First-principles data

Task: estimate the DFT (r2SCAN) result for SiGe:B (F-43m, N_B = 3.7×10²⁰ cm⁻³, 1.56% of Ge sites) (ordered alloy host, periodically repeated neutral impurities of -43m point symmetry, r2SCAN lattice of the dopant-free host) (remark: not checked against measurements).
Answer: average first-shell distance around boron 2.096 Å, off-site displacement of the boron atom 0.00 Å and mean bond distance between the atom to be replaced and its first neighbours in the perfect host crystal 2.402 Å

Q: What does DFT (r2SCAN) give for boron-doped 3C-SiC (F-43m) with [B_C] = 4.5×10²⁰ cm⁻³ (0.926% of that sublattice) (periodic dopant array, charge state q = 0, cell fixed to the undoped r2SCAN lattice, local symmetry -43m) (remark: not checked against measurements)?
A: The average first-shell distance around boron is 1.930 Å, the off-site displacement of the boron atom is 0.00 Å, the total magnetization per dopant atom is 0.57 μB and the mean bond distance between the atom to be replaced and its first neighbours in the perfect host crystal is 1.887 Å.

Task: estimate the DFT (r2SCAN) result for SiGe:B (F-43m, N_B = 2.2×10²⁰ cm⁻³, 0.926% of Si sites) (ordered alloy host, periodically repeated neutral impurities of -43m point symmetry, r2SCAN lattice of the dopant-free host) (remark: not checked against measurements).
Answer: average first-shell distance around boron 2.146 Å, off-site displacement of the boron atom 0.00 Å and mean bond distance between the atom to be replaced and its first neighbours in the perfect host crystal 2.402 Å